crystal & symmetry & case & theory & remark & surface energy γ [J m⁻²] \\
\hline
MgB2C2 & Pnnm & (010) surface & r²SCAN+rVV10 & - & 1.69 \\
Heusler PrAu2In & - & (110) surface & DFT (PBEsol) & - & 1.01 \\
LiBaN & Pnma & (201) surface & DFT (r2SCAN) & - & 0.52 \\
SrHg12Cd11O24 & C2/m & (010) surface & DFT (r2SCAN) & - & 0.62 \\
Sr8Ga8O19 & Cm & (120) surface & DFT (r2SCAN) & may be polar & 1.16 \\
Zr3Ti2Ge3 & P6_3/mcm & (10-11) surface & DFT (r2SCAN) & - & 2.09 \\
rubidium diselenite (Rb2Se2O5) & P1 & (1-10) surface & DFT (r2SCAN) & - & 0.17 \\
Mn11Pb8 & Pnma & (101) surface & DFT (r2SCAN) & perhaps lowered by a distortion & 0.72 \\
Ni3Si4 & R-3m & (10-17) surface, no spin & DFT (r2SCAN) & - & 1.48 \\
Sb4TeS2 & R-3m & (0001) surface & optB88-vdW & - & 0.23 \\
Fe5Pt6Al & Cmmm & (010) surface & DFT (r2SCAN) & - & 2.19 \\
Hf3Tl & I4/mmm & (112) surface & DFT (r2SCAN) & - & 1.66 \\
vigezzite (calcium metaniobate) & - & (010) surface & DFT (r2SCAN) & - & 0.90 \\
ordered MgTe0.75S0.25 & Pmn2_1 & (120) surface & r²SCAN+rVV10 & - & 0.48 \\
K2NaAu4 & R-3m & (0001) surface & r²SCAN+rVV10 & - & 0.09 \\
SrAl12 & I4/mmm & (321) surface & DFT (r2SCAN) & - & 0.89 \\
Ta3Te2 & I4/mmm & (001) surface & r²SCAN+D4 & - & 0.19 \\
MnP-type PdSn & - & (011) surface & DFT (r2SCAN) & - & 0.98 \\
TaMo2O6 & P4_2nm & (110) surface & r²SCAN+U+rVV10 & - & 1.30 \\
Nb3N & Pnma & (031) surface & DFT (LDA) & - & 2.78 \\
tetragonal dimanganese boride & - & (321) surface & DFT (r2SCAN) & - & 2.71 \\
LaPdCd & P-62m & (10-10) surface & DFT (r2SCAN) & - & 1.03 \\
Fe2Ni & Cmcm & (131) surface & DFT (r2SCAN) & - & 2.23 \\
MnIrO4 & Cmmm & (100) surface & DFT (r2SCAN) & - & 1.05 \\